When Nb3C2 (R3m, #160) is calculated with optB88-vdW, the density of states within about 0.2 eV of the Fermi energy is 0.572 states/eV per atom.

We ran HSE06 hybrid DFT on MgC2 (P42/mnm) (+0.8% biaxial strain in the (110) plane) and found that its calculated E_g (direct) is 4.071 eV.

We ran PET-MAD-S 1.6 (machine-learned potential) on In2Ga3P4Sb (R3m, #160) (-1.6% biaxial strain in the (0001) plane) and found that its energy relative to the unstrained structure is 5.594 meV per atom and its mean in-plane stress σ_∥ (positive = tensile) is -2.358 GPa.

When PbSi2CGe2 (P3m1) (+2% biaxial strain in the (11-20) plane) is calculated with r2SCAN meta-GGA, the density of states within about 0.2 eV of the Fermi energy is 0.052 states/eV per atom, the energy relative to the unstrained structure is 9.248 meV per atom and the mean in-plane stress σ_∥ (positive = tensile) is 3.529 GPa.

When YGa2AlN4 (Pm, #6) is calculated with r2SCAN meta-GGA, the conduction-band effective mass is 0.20 mₑ.

We ran DFT-LDA on VZn2Ga (P4/mmm, #123) and found that its calculated energy band gap is 0.00 eV.

When CdIn2SiN4 (I-42m) (at 15 GPa) is calculated with HSE06 hybrid DFT, the dilatation ΔV/V is -7.448 %.

When Tl2HfCl2Br4 (C2/m) is calculated with SevenNet-l3i5 (machine-learned potential), the cell volume per atom is 34.0 Å^3/atom.

We ran HSE06 hybrid DFT on Cd3Sc3Bi3SeS2 (Cm) and found that its cell volume per atom is 32.1 Å^3/atom.

We ran r²SCAN+D3(BJ) on LuYO3 (P2_1/m, #11) and found that its conduction-band effective mass is 0.57 mₑ.

When RbLiCdO2 (P3m1, #156) is calculated with optB86b-vdW, the conduction-band effective mass is 0.28 mₑ.

We ran GGA-PBEsol on Y2W2O9 (P-1, #2) and found that its cell volume per atom is 12.1 Å^3/atom.

We ran MN15-L on MgCd2Zn3Se6 (P3m1, #156) and found that its hole conductivity effective mass (directional harmonic mean) is 0.440 mₑ.

Experiment gives unstrained CdSe (sphalerite, F-43m) a band gap of 1.7 eV (300 K, direct). When zinc-blende cadmium selenide (F-43m, #216) (+1.5% uniaxial strain along [110]) is calculated with PBE0, the calculated energy band gap is 2.09 eV.

When Ga3Al2As4Sb (Cm, #8) is calculated with HSE06 hybrid DFT, the calculated E_g (direct) is 1.518 eV and the hole conductivity effective mass (directional harmonic mean) is 0.190 mₑ.

When LaMnCoGe2 (I-4m2, #119) is calculated with GGA-PBEsol, the cell volume per atom is 17.1 Å^3/atom.

We ran r2SCAN meta-GGA on K2TlInI4 (P2/m, #10) and found that its wavenumber of the lowest-lying optical phonon at the Brillouin zone centre (negative if imaginary) is 21.69 cm^-1, its average high-frequency dielectric constant is 3.817 and its mean long-wavelength refractive index is 1.954.

We ran AM05 on Ba2Hg3Ga (Pmm2, #25) and found that its E_form is -0.63 eV/atom.

We ran rMS-RPBEl on IrCo7 (Fm-3m) and found that its density of states within about 0.2 eV of the Fermi energy is 0.756 states/eV per atom, its near-E_F spin polarization is -49.45 % and its largest on-site spin moment is 1.929 Bohr magnetons.

When PtPd3Mn4 (I4/mmm, #139) (-3.6% uniaxial strain along [100]) is calculated with SevenNet-0 (machine-learned potential), the highest phonon frequency at q = 0 for the cell used in the calculation is 228.1 cm^-1, the energy relative to the unstrained structure is 4.533 meV per atom and the tension-positive uniaxial stress is -3.028 GPa.

When NbZrW (Imma, #74) (on the lattice of NbVW) is calculated with HSE06 hybrid DFT, the calculated energy band gap is 0.00 eV.

We ran GGA-PBEsol on Cs2FeCdC6N6 (Fm-3m) (at 8 GPa) (remark: without LO-TO splitting) and found that its highest optical phonon frequency at Γ is 2278 cm^-1.

We ran r²SCAN+D4 on Ba4P2FBr (P2/m, #10) and found that its wavenumber of the lowest-lying optical phonon at the Brillouin zone centre (negative if imaginary) is -82.82 cm^-1.

We ran rVV10 on LuBrI2 (P2_1/m, #11) (-0.75% biaxial strain in the (010) plane) (remark: without LO-TO splitting) and found that its highest optical phonon frequency at Γ is 156 cm^-1.